Computed values

1. cubic CuPd4Se8 (space group F-43m): r²SCAN interband contribution to ε_2 at 0.5 eV 5.6, interband contribution to ε_2 at 0.75 eV 8.2, interband contribution to ε_2 at 1 eV 21, interband contribution to ε_2 at 1.25 eV 22, interband contribution to ε_2 at 1.5 eV 25, interband contribution to ε_2 at 2 eV 22
2. rhombohedral Ba4MgIn2 (space group R-3m): r²SCAN interband contribution to ε_2 at 0.5 eV 33, interband contribution to ε_2 at 0.75 eV 21, interband contribution to ε_2 at 1 eV 18, interband contribution to ε_2 at 1.25 eV 23, interband contribution to ε_2 at 1.5 eV 13, interband contribution to ε_2 at 2 eV 16
3. tetragonal Fe8Ni (space group I4/mmm): r²SCAN interband contribution to ε_2 at 0.5 eV 39, interband contribution to ε_2 at 0.75 eV 27, interband contribution to ε_2 at 1 eV 27, interband contribution to ε_2 at 1.25 eV 24, interband contribution to ε_2 at 1.5 eV 22, interband contribution to ε_2 at 2 eV 19
4. hexagonal Y3PtAg2In3 (space group P-62m): r²SCAN interband contribution to ε_2 at 0.5 eV 31, interband contribution to ε_2 at 0.75 eV 41, interband contribution to ε_2 at 1 eV 27, interband contribution to ε_2 at 1.25 eV 21, interband contribution to ε_2 at 1.5 eV 21, interband contribution to ε_2 at 2 eV 18
5. tetragonal ScCoPt2 (space group P4/mmm): r²SCAN interband contribution to ε_2 at 0.5 eV 30, interband contribution to ε_2 at 0.75 eV 28, interband contribution to ε_2 at 1 eV 24, interband contribution to ε_2 at 1.25 eV 19, interband contribution to ε_2 at 1.5 eV 19, interband contribution to ε_2 at 2 eV 28
6. monoclinic Cu2Au8Zn (space group C2/m): r²SCAN interband contribution to ε_2 at 0.5 eV 68, interband contribution to ε_2 at 0.75 eV 29, interband contribution to ε_2 at 1 eV 11, interband contribution to ε_2 at 1.25 eV 5.9, interband contribution to ε_2 at 1.5 eV 3.8, interband contribution to ε_2 at 2 eV 5.1
7. Sc8CO3S3 (space group R-3m): r²SCAN interband contribution to ε_2 at 0.5 eV 63, interband contribution to ε_2 at 0.75 eV 32, interband contribution to ε_2 at 1 eV 26, interband contribution to ε_2 at 1.25 eV 26, interband contribution to ε_2 at 1.5 eV 16, interband contribution to ε_2 at 2 eV 8.6
8. orthorhombic CrRh (space group Cmmm): r²SCAN interband contribution to ε_2 at 3 eV 25, interband contribution to ε_2 at 5 eV 8.9